crystal & space group & case & functional & remark & result \\
\hline
cubic strontium chromite(211) surface & - & top layer a half-occupied layer of O, then SrCrO & r2SCAN & - & work function Φ 4.67 eV \\
half-Heusler MnIrSb & F-43m & (110) surface, ending in MnIrSb over MnIrSb & r2SCAN & - & work function Φ 4.49 eV \\
RuTe$_{2}$ (ruthenium ditelluride) & Pa$\bar{3}$, no. 205 & Sb replacing Te (SbTe), in the growth that favours it most & r²SCAN with HSE06 band edges & - & E$_{form}$ (E$_{F}$ at midgap) 1.06 eV \\
m-zirconium(IV) oxide & - & C replacing O complexed with N replacing O (CO–NO) & r2SCAN & the host may rearrange around C_O(+4); a level of C_O–N_O may be missing & E$_{b}$ (C$_{\mathrm{O}}^{4+}$ + N$_{\mathrm{O}}^{-}$ -> (C$_{\mathrm{O}}$–N$_{\mathrm{O}}$)$^{3+}$, > 0 is attractive) 3.12 eV \\
Ba3Sr3Sb2N2 & P63/mmc & self-trapped electron & r²SCAN+rVV10 & no self-trapped carrier was found & trapping energy 0.00 eV \\
LiTa$_{3}$O$_{8}$ & C2/c, no. 15 & - & r2SCAN & - & cohesive energy including spin-orbit coupling 6.94 eV atom⁻¹ \\
Ba5V1.25Cr3.75O14 & C2/m & random alloy & r²SCAN+U & The cell didn't keep the structure that is given, since the atoms of one kind of site moved 0.09 Å together, so its values are those of a distorted form & energy of mixing -26.6 meV/atom; solid-solution interaction parameter W -0.680 eV per shared site; mass per unit volume 5.65 g cm⁻³; relative excess volume V^E/V$_{Vegard}$ 0.3 % \\
C$_{10}$H$_{6}$N$_{2}$O$_{4}$ & P$\bar{1}$, no. 2 & O vacancy (VO), site 2i at 0.29 0.43 0.92 & HSE06 & - & ε(+/0) − E$_{v}$ 0.38 eV; E$_{c}$ − ε(+/0) 2.46 eV \\
CdZn$_{3}$Se$_{4}$ & P$\bar{4}$m2, no. 115 & Zn vacancy (VZn), site 2f at 0.5 0.5 0.26 & HSE06 & further charges may be stable & ε(2+/0) − E$_{v}$ 0.29 eV; E$_{c}$ − ε(2+/0) 1.81 eV; ε(0/−) − E$_{v}$ 0.64 eV; E$_{c}$ − ε(0/−) 1.46 eV; ε(−/2−) − E$_{v}$ 0.68 eV; E$_{c}$ − ε(−/2−) 1.42 eV \\
rutile tin(IV) oxide & P4$_{2}$/mnm, no. 136 & migration of the Ga interstitial, +3 charge state & HSE06 & - & migration barrier along [0 0 1] 0.11 eV \\
Ba$_{2}$Ca$_{2}$Bi$_{2}$O(100) surface & I4/mmm, no. 139 & top layer Ba$_{2}$Ca$_{2}$Bi$_{2}$O, then Ba$_{2}$Ca$_{2}$Bi$_{2}$O, from the bulk band edges & r²SCAN+rVV10 & - & EA 2.81 eV \\
D019 Fe$_{3}$Sn & P6$_{3}$/mmc, no. 194 & dilute solid solution of calcium & r2SCAN & it replaces Sn; with a chemical potential of 0.0 eV for the replaced atom & solution enthalpy referenced to the pure solute element 1.18 eV \\